Q: What does r2SCAN+SOC give for Bi2Ga2STe5 (space group R3m) (remark: doubtful: it includes the strain energy of another functional's geometry)?
A: The formation energy is -0.17 eV atom⁻¹.

Task: estimate the PBEsol result for Be4SiC3N8 (space group C2).
Answer: formation energy -0.47 eV atom⁻¹

Task: estimate the LDA result for AlScIrPt (space group F-43m).
Answer: formation energy -1.01 eV atom⁻¹

Task: estimate the r2SCAN+rVV10 result for HgMn3S2Te2 (space group R3m) (remark: not the ground state).
Answer: formation energy -0.64 eV atom⁻¹